trigonal GdBi6InGe4Te15 [P3] was studied in r²SCAN+rVV10 (remark: the magnetic order is undecided), where its magnetization M equals 0.26 μB per atom. Within r²SCAN, tetragonal KTaSi2O7 [P4bm] is found to have a magnetization M of 0.00 μB per atom. tetragonal V5Ni2Ru [P-4m2] was studied in r²SCAN, where its magnetization M equals 0.31 μB per atom. orthorhombic TiW2O6 [Pbcn] was studied in r²SCAN, where its magnetization M equals 0.00 μB per atom. orthorhombic Pb2UO5 [Pbcn] was studied in HSE06+D3, where its magnetization M equals 0.00 μB per atom. monoclinic BaTa12S8 [C2] was studied in r²SCAN, where its magnetization M equals 0.00 μB per atom. SrY2ThTe6 [C2/m] was studied in r²SCAN+rVV10, where its magnetization M equals 0.00 μB per atom. Within r²SCAN+D4, monoclinic BiHgO2Cl [C2/m] is found to have a magnetization M of 0.00 μB per atom. Within r²SCAN, epsilon-TiO is found to have a magnetization M of 0.00 μB per atom. SnCl2 [P-3m1] was studied in HSE06+D3, where its magnetization M equals 0.00 μB per atom. Ba2PtAu2 [C2/m] was studied in r²SCAN, where its magnetization M equals 0.00 μB per atom. Within r²SCAN, orthorhombic FeSn22SbO48 [Cmm2] (remark: the magnetic order is undecided) is found to have a magnetization M of 0.07 μB per atom. rhombohedral Lu6WO12 [R-3] was studied in HSE06, where its magnetization M equals 0.00 μB per atom. alpha-MnC2O4·2H2O was studied in r²SCAN+U+rVV10, where its magnetization M equals 0.00 μB per atom. Cu3AsS4 [P-43m] was studied in HSE06, where its magnetization M equals 0.00 μB per atom. Within r²SCAN, Li4Be4Sb3As [I-42m] is found to have a magnetization M of 0.00 μB per atom. tetragonal Mg2IrB2 [P4/mbm] was studied in r²SCAN, where its magnetization M equals 0.00 μB per atom. tetragonal Ba6RuO8 [I4/mmm] was studied in r²SCAN (remark: the magnetic order is undecided), where its magnetization M equals 0.13 μB per atom. Within r²SCAN, rhombohedral PbHfO3 [R-3c] is found to have a magnetization M of 0.00 μB per atom. monoclinic Co16CP15 [Cm] was studied in PBEsol, where its magnetization M equals 0.00 μB per atom. Rh2O3(III)-type In2O3 was studied in r²SCAN+rVV10, where its magnetization M equals 0.00 μB per atom. Within r²SCAN, Na3VO4 [P-1] is found to have a magnetization M of 0.00 μB per atom. Within r²SCAN+rVV10, tetragonal LaDyO2Cl2 [P4mm] (remark: 4f moments left out) is found to have a magnetization M of 0.00 μB per atom. monoclinic Ag8Cd3MnSn3SiTe12S4 [Pm] was studied in r²SCAN+rVV10, where its magnetization M equals 0.00 μB per atom.